First-principles data

Within r²SCAN+rVV10, TiSe2O6 in #146 is found to have a C11 of 109 GPa, a C12 of 35.4 GPa, a C13 of 13.3 GPa, a C33 of 31.7 GPa, a C44 of 14.9 GPa and a C14 of 5.1 GPa. Zn3Pd4Hf in #51 was studied in r2SCAN meta-GGA, where its Im ε_inter at ħω = 3 eV equals 13 and its Im ε_inter at ħω = 5 eV equals 7.5.